Compound  Case  Method  Remark  Reaction enthalpy at 298 K [kJ/mol]
the gas-phase reaction Ga(nBu)Cl2 → GaHCl2 + C4H8  C4H8: 1-butene  r2SCAN-D4//PBE0-D3(BJ)  not checked against measurements  124.4